DFT results

At the transition-state theory on r2SCAN+rVV10 (no better than guessing on published processes) level, the initial uptake of tricarbonyl(trimethylenemethane)ruthenium with no inhibitor on bare Ru(0001) versus α-cristobalite SiO2(101) with 4.9 Si-H per nm² (precursor at 10 Pa) (remark: this method missed its lab check on sticking probabilities; first steps on ideal surfaces, not a film's selectivity; this approach missed its lab check on selectivity; uptake on H-terminated cristobalite may be too high; uptake on Ru(0001) may be too high) shows a log10 of the uptake rate on Ru(0001) over that on H-terminated cristobalite (150 °C) of 21.7, a log10 of the uptake rate on Ru(0001) over that on H-terminated cristobalite (250 °C) of 18.1 and a log10 of the uptake rate on Ru(0001) over that on H-terminated cristobalite (350 °C) of 15.7. At the ωB97M-V//r2SCAN+rVV10 level, the reaction C3H9OSi* + H2O → C3H10OSi + OH* at a full inhibitor layer of (dimethylamino)trimethylsilane (bound by SiMe3(NMe2) + H* → SiC3H9* + C2H7N; 2.5 per nm²) on amorphous HfO2 with 6.7 OH per nm² (1.19 nm² cell) (remark: r2SCAN+rVV10 missed its lab check on layers' densities and losses; one patch of a glass that a learned potential made) shows an energy barrier with respect to the adsorbed state of 1.17 eV, an apparent activation energy relative to the separated reactants of 0.15 eV, a ΔE_rxn (separated reactants → adsorbed products) of -0.11 eV, an E(separated products) − E(separated reactants) of 0.55 eV and a byproduct desorption energy, E_des of 0.66 eV. At the PBE0-D3(BJ)//ωB97X-D3(BJ) level, the gas-phase ion-pair formation e⁻ + GeCl2(PMe3) → GeCl(PMe3)⁺ + Cl⁻ + e⁻ (remark: not checked against measurements) shows a thermochemical reaction threshold ΔE(0 K) of 6.50 eV. At the PBE0-D3(BJ) level, the gas-phase reaction Sc(dmae)3 → Sc(dmae)2 + dmae (dmae: 2-dimethylaminoethoxo) (remark: not checked against measurements; the functionals disagree widely) shows a bond dissociation enthalpy at 298 K of 493.7 kJ/mol and an entropy of reaction at 298 K and 1 bar of 232 J/(mol K). At the RPBE on r2SCAN geometries level, Ag dissolved in nickel monoaluminide (NiAl) (space group Pm3̄m) (rich limits set by the pure elements or spontaneous vacancies, ignoring other compounds) (remark: the same calculation in r2SCAN missed its lab check; this route is in doubt) shows an activation energy for Ni-vacancy-mediated diffusion at equilibrium under Ni-rich conditions, referenced to the most stable site of 4.57 eV and an Al-rich equilibrium activation enthalpy of diffusion via V_Ni, with its most stable site as the zero of energy of 2.32 eV. According to DFT (r2SCAN), (111) cleavage through a layer of substitutional Zn on Si sites in elemental silicon (Si) (space group Fd3̄m) (1.95 Zn per nm² or 1 per 4 primitive cells of the plane, neutral cell, cut between atomic planes 2.36 Å apart) has a decohesion energy without relaxation at a separation of 0.25 Å beyond the equilibrium interplanar spacing of 0.235 J/m², a decohesion energy without relaxation at a separation of 0.45 Å beyond the equilibrium interplanar spacing of 0.601 J/m², a decohesion energy without relaxation at a separation of 0.59 Å beyond the equilibrium interplanar spacing of 0.885 J/m², a decohesion energy without relaxation at a separation of 0.65 Å beyond the equilibrium interplanar spacing of 1.008 J/m², a decohesion energy without relaxation at a separation of 0.9 Å beyond the equilibrium interplanar spacing of 1.498 J/m² and a decohesion energy without relaxation at a separation of 1.4 Å beyond the equilibrium interplanar spacing of 2.273 J/m². According to HSE06 ΔSCF on r2SCAN geometries, the Taᵢ defect in 4H-carborundum (4H polytype, charge -1, atom: C with 4 Si at 1.86 to 2.03 Å and 1 Ta at 2.37 Å, 2.4 Å from the defect) (remark: such values missed their lab check) has a C 1s core-level shift relative to the same site in the perfect crystal of -0.07 eV and a ΔEB(C 1s) relative to the perfect-crystal C site average of -0.04 eV. According to TASK on r2SCAN geometries, SnO2 (P42/mnm) with S on 3.12% of the O sites (1.7×10²¹ cm⁻³) (periodic array of neutral dopants, at the undoped r2SCAN lattice, site symmetry m, no spin-orbit coupling) (remark: not checked against measurements) has a calculated energy gap of the pure host crystal of 2.658 eV. According to r2SCAN+rVV10, a bilayer of GaSe-type Ga2SSe (Se-Ga-Ga-S from the bottom) on H-MoTe2 in AbA CbbC stacking (sites lettered from the bottom, anions in capitals, strained to a common lattice) (remark: not checked against measurements) has a valence band maximum at the K point with respect to the top-surface vacuum level of -5.312 eV, a VBM weight on layer 1 from the bottom of 100 %, a VBM weight on layer 2 from the bottom of 0.00 %, a conduction band minimum at K relative to the top vacuum level of -4.280 eV, a CBM weight on layer 1 from the bottom of 100 % and a CBM weight on layer 2 from the bottom of 0.00 %. According to r2SCAN+rVV10, the Rh(111)/double-layer graphene coincidence interface containing C (one solute atom per 0.81 nm², matched at 13:16 surface cells, rotated by 13.9°, graphene strained by -1.6% and -1.6%) (remark: not checked against measurements; an idealized interface, with no sites tried inside the graphene; the host has moments that may be an artifact; may not be fully relaxed) has a bulk-to-free-surface segregation energy of an interstitial solute in rhodium, onto the Rh fracture surface (negative ⇒ segregation favoured) of -0.76 eV. At the DFT (r2SCAN) level, a Ga atom (bonded to 4 O; 3.60 Å from the defect) at interstitial H (charge -1; as H on metal; nearest metals Zn at 1.6 Å, Zn at 1.7 Å, In at 3.3 Å, Zn at 3.4 Å and Zn at 3.4 Å) in a-InGaZnO₄ at a low density of 5.24 g/cm³ (remark: not checked against measurements; a learned potential made the glass; usually not the lowest form at this charge; without the cell's charged background, about 0.2 eV higher per unit of positive charge; with the core hole its sign may differ) shows an initial-state Ga 1s core-level binding energy shift relative to the Ga average in the defect-free film of 0.19 eV and an initial-state chemical shift of the Ga 1s XPS binding energy from the same atom's defect-free value of -0.03 eV. According to optB88-vdW//r2SCAN+rVV10, the reaction O-H* + Ru(EtCp)2 → O-Ru(EtCp)* + EtCpH (Ru(EtCp)2 = bis(ethylcyclopentadienyl)ruthenium) at a full inhibitor layer of aniline (bound by aniline + OH* → C6H6N* + H2O; 2.3 per nm²), less one molecule per cell, on hydroxylated monoclinic ZrO₂(1̄11) facet bearing 4.5 bridging OH groups per square nanometer (1.33 nm² cell) (remark: not checked against measurements) has a ΔE_rxn (separated reactants → adsorbed products) of 0.22 eV. At the LAK on r2SCAN+rVV10 geometries level, 2H-MoS2 (P63/mmc) with V on 2% of the Mo sites (3.7×10²⁰ cm⁻³) (bulk layered crystal, periodic array of neutral dopants, at the undoped r2SCAN+rVV10 lattice, no spin-orbit coupling) (remark: not checked against measurements) shows an impurity potential seen by holes 0.31 eV from EV at a crystal momentum transfer of 0.46 Å⁻¹ (rms matrix element × V_cell) of 120 eV Å³. At the ωB97X-D3(BJ) level, the abstraction reaction SiHCl₃ + O → SiCl₃ + OH in the gas phase shows a reacting Si-H bond length in reactant 1 of 1.47 angstrom, a Mayer's bond order for the reacting silicon-hydrogen bond in the first-listed reactant of 0.94 and a net charge on the Si atom in reactant 1 by Hirshfeld partitioning of 0.35 e. According to r2SCAN+rVV10//rev-vdW-DF2, the reaction AlF* → Al* + F* on Mo(110) (remark: the same calculation in rev-vdW-DF2 missed its lab check) has an energy barrier for the surface reaction from the adsorbed initial state of 1.25 eV and an apparent activation energy relative to the gas-phase reactant of -1.77 eV. At the DFT (r2SCAN) level, an O atom (bonded to 2 Ga and 1 Zn; 3.76 Å from the defect) at an O vacancy holding one H (charge -1; as H on metal; the missing O was bonded to 3 Ga; nearest metals Ga at 1.5 Å, Ga at 1.7 Å, Ga at 1.9 Å, Ga at 3.3 Å and Ga at 3.5 Å) in amorphous ternary oxide containing gallium and zinc in a mole ratio of 5 to 1 (remark: not checked against measurements; a learned potential made the glass; metals trap two of the electrons, and in HSE06 such forms are almost never as stable as charge +1; without the cell's charged background, about 0.2 eV higher per unit of positive charge; with the core hole its sign may differ) shows an initial-state O 1s core-level binding energy shift relative to the O average in the defect-free film of -0.16 eV and an initial-state chemical shift of the O 1s XPS binding energy from the same atom's defect-free value of -0.05 eV.